DFT results

Task: estimate the PBEsol result for molybdenum replacing hafnium in Hf6Zr2N (Fm-3m, cubic) (on 1 of 24 sublattice sites).
Answer: substitution energy 0.99 eV